zinc oxide, Mg–vacancy complex (Mg_Zn–Vac_Zn), charge 0, spin 1, about C1 symmetry, nucleus: Zn with 4 O at 1.94 to 2.00 Å, 3.97 Å from the atom with the most spin by HSE (remark: the isotropic part lacks core polarization) → isotropic part of the zinc-67 hyperfine coupling -9.87 MHz, axial hyperfine parameter b(⁶⁷Zn) (where A∥ = a + 2b) -0.95 MHz